Calculated properties

[r2SCANh] Pa₂BaO₆ (space group P6₃/mcm): computed energy band gap = 4.6 eV
[DFT-r2SCAN] manganese selenite (space group Pnma): computed smallest direct gap = 3.01 eV